According to r2SCAN+U+rVV10, GaV3O6 [P1] has a volume of 10.0 Å³ per atom. According to r2SCAN+U, NaMnSbO4 [Imma] has a net magnetic moment of 0.00 μB per atom. At the r2SCAN+rVV10 level, In2Po2Te [Cc] shows a density of 6.81 g/cm³, an energy above competing phases of 9 meV/atom and a cohesive energy of 2.85 eV/atom. According to r2SCAN+U, KCoCl3 [Pm-3m] has a net magnetic moment of 0.00 μB per atom.